Formula	System	Method	Remark	Result
gaseous SeI⁻	anion of: selenium monoiodide	ωB97M-V//ωB97X-D3(BJ)	-	ground-state multiplicity 1
gaseous HfCl(OH)2⁻	anion of: chlorodihydroxohafnium	ωB97M-V//ωB97X-D3(BJ)	-	ground-state multiplicity 1
gaseous MoCl4(OMe)⁻	anion of: tetrachloro(methoxo)molybdenum	ωB97M-V//ωB97X-D3(BJ)	-	ground-state multiplicity 3
gaseous Ir(OH)3⁻	anion of: trihydroxoiridium	ωB97M-V//ωB97X-D3(BJ)	-	ground-state multiplicity 2
gaseous SI	-	ωB97M-V//PBE0-D3(BJ)	spin-orbit coupling is treated only roughly	spin multiplicity of the ground state 2
gaseous Ru(NMe2)	name: (dimethylamido)ruthenium	ωB97M-V//ωB97X-D3(BJ)	-	ground-state multiplicity 4
gaseous OsOCl2⁺	cation of: dichlorooxoosmium	ωB97M-V//ωB97X-D3(BJ)	-	ground-state multiplicity 2
gaseous V(NMe2)	name: (dimethylamido)vanadium	ωB97M-V//ωB97X-D3(BJ)	-	ground-state multiplicity 5
gaseous CoBr(CO)3	name: bromotricarbonylcobalt	ωB97M-V//ωB97X-D3(BJ)	a ground state's spin is unsure	ground-state multiplicity 3
gaseous HfCpH2⁻	anion of: (cyclopentadienyl)dihydridohafnium	ωB97M-V//ωB97X-D3(BJ)	a ground state's spin is unsure	ground-state multiplicity 1
gaseous WClBr2	name: dibromochlorotungsten	ωB97M-V//ωB97X-D3(BJ)	-	ground-state multiplicity 4
gaseous Mo(CO)(PH3)⁺	cation of: carbonyl(phosphine)molybdenum	ωB97M-V//ωB97X-D3(BJ)	-	ground-state multiplicity 6
gaseous NbBr2⁺	cation of: niobium dibromide	ωB97M-V//ωB97X-D3(BJ)	-	ground-state multiplicity 3
gaseous Ru(CH3C(O)CHC(CH2)O)(acac)(CO)2	acac: acetylacetonate	ωB97M-V//ωB97X-D3(BJ)	-	ground-state multiplicity 2
gaseous LuS⁻	anion of: lutetium monosulfide	ωB97M-V//ωB97X-D3(BJ)	-	ground-state multiplicity 1
gaseous MoCl4(NEtMe)⁻	anion of: tetrachloro(ethylmethylamido)molybdenum	ωB97M-V//ωB97X-D3(BJ)	-	ground-state multiplicity 3